DFT results

Q: What does HSE06 give for Sn6Ge5Si5 (P3m1) (remark: doubtful: it includes the strain energy of another functional's geometry)?
A: The formation energy is 0.12 eV/atom.

Q: What does r2SCAN give for the barium strontium lead oxide BaSrPb4O6 (Amm2, no. 38) (keeping the BaSrSn4O6 lattice)?
A: The theoretical lowest direct bandgap is 1.558 eV.

Task: estimate the r2SCAN+SOC result for CrCoPt2 (P4/mmm) (+3% biaxial strain in the (001) plane).
Answer: DOS near EF (about ±0.2 eV) 1.150 states/eV per atom, largest local magnetic moment (spin contribution) 3.019 Bohr magnetons and maximum absolute site-resolved orbital moment m_orb 0.068 Bohr magnetons

Task: estimate the TASK result for Ge2Ga2S5 (P-3m1, no. 164) (biaxially strained by -3.6% in the (0001) plane).
Answer: theoretical bandgap energy 0.00 eV

Q: What does PBEsol give for A-type Lu2O3 (P-3m1)?
A: The length of lattice vector a is 3.563 Å, the cell parameter along the c axis is 5.718 Å, the ρ_calc is 10.51 g/cm³ and the mean nearest-neighbour distance is 2.215 Å.
Experiment gives Lu2O3 (bcc, Ia-3) a density of 9.42 g/cm³.

Q: What does r2SCAN give for AuAgIn2 (P3m1) (at 1 GPa) (remark: doubtful: the cell's symmetry or starting geometry may have kept it from a lower structure)?
A: The average volume per atom is 20.9 Å³ per atom.

Q: What does LDA give for CaCoNiSn2 (I-4m2)?
A: The average volume per atom is 18.9 Å³ per atom.

Task: estimate the HSE06 result for Cs2FeSe2O6 (R-3m, no. 166).
Answer: largest local magnetic moment (spin contribution) 3.700 Bohr magnetons